DFT results

Formula & Space group & System & Method & Remark & Conduction band minimum below the vacuum level [eV] \\
\hline
Mn$_{3}$Nb(PO$_{4}$)$_{4}$ & P1, triclinic & (101) surface plane, terminated by 2 O, with O beneath, from the bulk band edges & HSE06 & - & 6.01 \\
RbGdTe4 & P4/nbm & (101) surface, ending in Te over Te, from the bulk band edges & HSE06 & - & 3.54 \\
BaSr2GaO4F & I4/mcm & (100) surface, ending in Sr over 2 O, from the bulk band edges & HSE06 & - & -3.25 \\
Li$_{4}$UO$_{5}$ & I4/m, tetragonal & (101) surface plane, O-terminated, with Li, O and U beneath, from the bulk band edges & r²SCAN & - & 3.30 \\
NiCaP2O7(101) & P-1 & outermost layer O, subsurface Ni, from the bulk band edges & HSE06 & - & 3.24 \\
InAl$_{2}$N$_{3}$ & Cmc2$_{1}$, orthorhombic & (100) surface plane, Al-terminated, with N beneath, from the bulk band edges & HSE06 & - & 2.95 \\
Sr$_{2}$Ge$_{3}$O$_{8}$ & C2/m, monoclinic & (110) surface plane, O-terminated, with O and SrGe beneath, from the bulk band edges & r²SCAN & - & 2.94 \\
MgMnSi$_{2}$O$_{6}$ & C2/c, monoclinic & (110) surface plane, O-terminated, with Mn beneath, from the bulk band edges & HSE06 & - & 2.56 \\
C$_{16}$H$_{12}$CdN$_{10}$S$_{2}$ & P$\bar{1}$, triclinic & (001) surface plane, H-terminated, with CH, H, a half layer of C, a half layer of C, N, C and C beneath, from the bulk band edges & r²SCAN+rVV10 & - & 1.73 \\
Mg$_{2}$TiO$_{2}$(BO$_{3}$) & Pbam, orthorhombic & (100) surface plane, terminated by a half layer of Mg, with 2 O, O, 2 O, B, Ti, Ti, B, 2 O, O, 2 O, 4 Mg and 2 O beneath, from the bulk band edges & HSE06 & - & 1.38 \\
GeNTe & C2/m, monoclinic & (11$\bar{1}$) surface plane, Te-terminated, with Ge beneath, from the bulk band edges & r²SCAN+rVV10 & - & 4.03 \\
chalcopyrite zinc silicon phosphide & - & (101) surface plane, terminated by a half layer of P, with Zn beneath, from the bulk band edges & HSE06 & - & 3.44 \\
InAlN2 & Pna21 & (110) surface, ending in InN over InN, from the bulk band edges & HSE06 & - & 3.24 \\
Sr$_{2}$MnZrO$_{6}$ & Fm$\bar{3}$m, cubic & (311) surface plane, terminated by SrO$_{2}$ (out of SrO$_{3}$), with Zr beneath, from the bulk band edges & HSE06 & - & 3.07 \\
CuIrSiS$_{4}$ & Imma, orthorhombic & (110) surface plane, terminated by a half layer of Cu, with 2 S beneath, from the bulk band edges & r²SCAN & - & 4.24 \\
Ta$_{2}$MoO$_{6}$ & C2/m, monoclinic & (110) surface plane, O-terminated, with O and Ta beneath, from the bulk band edges & HSE06 & - & 3.87 \\
celsian (barium aluminosilicate) & - & (11$\bar{1}$) surface plane, AlSi-terminated, with 2 O beneath, from the bulk band edges & HSE06 & - & 0.92 \\
CaMnP2O7 & P-1 & (010) surface, ending in 3 O over Ca, from the bulk band edges & r²SCAN+U & - & 2.01 \\
ScTiSbO$_{6}$ & P$\bar{3}$1c, trigonal & (10$\bar{1}$2) surface plane, terminated by 2 O, with 2 O and TiSb beneath, from the bulk band edges & r²SCAN & - & 4.54 \\
BaMgNiF$_{6}$ & P$\bar{3}$1c, trigonal & (10$\bar{1}$1) surface plane, F-terminated, with F and Mg beneath, from the bulk band edges & HSE06 & - & 1.47 \\
BiCuO2 & P21/m & (001) surface, ending in O over Bi, from the bulk band edges & HSE06 & - & 3.20 \\
Ca3MgSi2O8 & P21/c & (100) surface, ending in O (out of CaO2) over CaO (out of CaO2) and Si, from the bulk band edges & HSE06 & - & 1.58 \\
C26H36Cd2N2S6 & P-1 & (010) surface, ending in H over Cd, from the bulk band edges & r²SCAN+rVV10 & - & 2.59 \\
CsRb$_{2}$SiF$_{7}$ & P4/mbm, tetragonal & (110) surface plane, terminated by a half layer of Cs$_{2}$F$_{2}$, with Rb beneath, from the bulk band edges & HSE06 & - & -0.95 \\
double perovskite Sr$_{2}$InNbO$_{6}$ & P2$_{1}$/c, monoclinic & (010) surface plane, O-terminated, with O and Sr beneath, from the bulk band edges & r²SCAN & - & 2.62 \\
CsVO$_{2}$(SeO$_{3}$) & P2$_{1}$, monoclinic & (100) surface plane, Cs-terminated, with O, O, a half layer of O, V and Se beneath, from the bulk band edges & r²SCAN & - & 3.50 \\
LiGaSiO$_{4}$ & Pna2$_{1}$, orthorhombic & (110) surface plane, Li-terminated, with O and LiO beneath, from the bulk band edges & r²SCAN & - & 2.79 \\
GaAl3N4 & P-43m & (110) surface, ending in GaAlN2 over Al2N2, from the bulk band edges & r²SCAN & - & 2.39 \\
Ba$_{6}$Ni$_{5}$O$_{15}$ & R32, rhombohedral & (10$\bar{1}$1) surface plane, O-terminated, with BaNi beneath, from the bulk band edges & HSE06 & - & 2.34 \\
BaGe(AsO$_{4}$)$_{2}$ & C2/m, monoclinic & (001) surface plane, terminated by a half layer of Ba, with O beneath, from the bulk band edges & r²SCAN & - & 0.63 \\
Sr$_{3}$LaP$_{3}$ & P2$_{1}$3, cubic & (100) surface plane, terminated by a half layer of P, with SrLa beneath, from the bulk band edges & HSE06 & - & 1.95 \\
RbLuS$_{2}$ & R$\bar{3}$m, rhombohedral & (0001) surface plane, terminated by a half layer of Rb, with S beneath, from the bulk band edges & HSE06 & The ionisation energy lies outside the usual range, so it may be wrong & -1.31 \\